Simulation summary

* NiAl3 (space group C2/m): PBEsol volume 14 Å³ per atom